monoclinic copper sulfate (P2$_{1}$/m) was studied in r2SCAN+rVV10, where its shear modulus equals 18.8 GPa, its Young's modulus equals 46.0 GPa, its Poisson ratio equals 0.23, its density equals 3.61 g/cm³, its hydrostatic bulk modulus equals 25.5 GPa and its universal anisotropy index equals 1.3. When CuSO4 (chalcocyanite, Pnma) is measured, the density is 3.902 g/cm³ (synthetic, from X-ray cell).
Within DFT-r2SCAN, monoclinic Ir$_{2}$Zn (Cm) is found to have a shear modulus of 118 GPa, a Young's modulus of 310 GPa, a Poisson ratio of 0.31, a density of 17.8 g/cm³, a hydrostatic bulk modulus of 273 GPa and a universal anisotropy index of 0.28.
Within r2SCAN+rVV10, Cs4K2SbAs (P-6m2) is found to have a shear modulus of 6.6 GPa, a Young's modulus of 16.9 GPa, a Poisson ratio of 0.28, a density of 3.63 g/cm³, a hydrostatic bulk modulus of 12.6 GPa and a universal anisotropy index of 0.23.
Within DFT-r2SCAN, tetragonal Cu$_{6}$HfSi$_{2}$ (P4/mmm) is found to have a shear modulus of 57.3 GPa, a Young's modulus of 154 GPa, a Poisson ratio of 0.34, a density of 8.80 g/cm³, a hydrostatic bulk modulus of 159 GPa and a universal anisotropy index of 1.3.
tetragonal BaIrSn$_{3}$ (I4mm) was studied in DFT-r2SCAN, where its shear modulus equals 35.4 GPa, its Young's modulus equals 91.4 GPa, its Poisson ratio equals 0.29, its density equals 8.54 g/cm³, its hydrostatic bulk modulus equals 73.3 GPa and its universal anisotropy index equals 0.11.
Within DFT-r2SCAN, orthorhombic AgAuBaS$_{2}$ (Cmme) is found to have a shear modulus of 18.8 GPa, a Young's modulus of 50.7 GPa, a Poisson ratio of 0.35, a density of 7.19 g/cm³, a hydrostatic bulk modulus of 54.4 GPa and a universal anisotropy index of 1.8.
Within DFT-r2SCAN, monoclinic Bi$_{2}$Li$_{8}$O$_{10}$Pd (C2/m) is found to have a shear modulus of 58.8 GPa, a Young's modulus of 142 GPa, a Poisson ratio of 0.21, a density of 5.68 g/cm³, a hydrostatic bulk modulus of 81.0 GPa and a universal anisotropy index of 0.39.
tetragonal C$_{2}$NZr$_{6}$ (P4$_{2}$/mnm) was studied in DFT-r2SCAN, where its shear modulus equals 94.3 GPa, its Young's modulus equals 238 GPa, its Poisson ratio equals 0.26, its density equals 6.42 g/cm³, its hydrostatic bulk modulus equals 168 GPa and its universal anisotropy index equals 0.33.
Within r2SCAN+rVV10, triclinic C$_{28}$H$_{34}$CuN$_{4}$O$_{6}$ (P-1) is found to have a shear modulus of 5.4 GPa, a Young's modulus of 14.3 GPa, a Poisson ratio of 0.33, a density of 1.46 g/cm³, a hydrostatic bulk modulus of 10.8 GPa and a universal anisotropy index of 4.8.
tetragonal Ge$_{3}$Pt$_{4}$SiSr$_{2}$ (P-4m2) was studied in DFT-r2SCAN, where its shear modulus equals 31.4 GPa, its Young's modulus equals 86.1 GPa, its Poisson ratio equals 0.37, its density equals 10.3 g/cm³, its hydrostatic bulk modulus equals 111 GPa and its universal anisotropy index equals 2.4.
Within DFT-r2SCAN, monoclinic Mo$_{2}$NdO$_{9}$Sb (C2/c) is found to have a shear modulus of 24.8 GPa, a Young's modulus of 63.3 GPa, a Poisson ratio of 0.27, a density of 4.64 g/cm³, a hydrostatic bulk modulus of 45.4 GPa and a universal anisotropy index of 0.54.
orthorhombic K$_{3}$MoN$_{3}$ (Cmcm) was studied in DFT-r2SCAN, where its shear modulus equals 27.4 GPa, its Young's modulus equals 70.1 GPa, its Poisson ratio equals 0.28, its density equals 3.07 g/cm³, its hydrostatic bulk modulus equals 52.4 GPa and its universal anisotropy index equals 0.40.
Within DFT-r2SCAN, hexagonal Al$_{3}$AuCo$_{2}$Zr$_{3}$ (P-62m) is found to have a shear modulus of 83.2 GPa, a Young's modulus of 208 GPa, a Poisson ratio of 0.25, a density of 7.33 g/cm³, a hydrostatic bulk modulus of 139 GPa and a universal anisotropy index of 0.41.
Within DFT-r2SCAN, tetragonal MoRu$_{2}$Si (P4/mmm) is found to have a shear modulus of 154 GPa, a Young's modulus of 393 GPa, a Poisson ratio of 0.28, a density of 10.1 g/cm³, a hydrostatic bulk modulus of 296 GPa and a universal anisotropy index of 0.20.
Within DFT-r2SCAN, cubic FeMgRh$_{2}$ (Fm-3m) is found to have a shear modulus of 81.7 GPa, a Young's modulus of 212 GPa, a Poisson ratio of 0.29, a density of 8.56 g/cm³, a hydrostatic bulk modulus of 172 GPa and a universal anisotropy index of 0.25.
Within r2SCAN+rVV10, trigonal Ba$_{6}$IrO (P-31m) is found to have a shear modulus of 4.2 GPa, a Young's modulus of 11.4 GPa, a Poisson ratio of 0.35, a density of 4.54 g/cm³, a hydrostatic bulk modulus of 12.0 GPa and a universal anisotropy index of 15.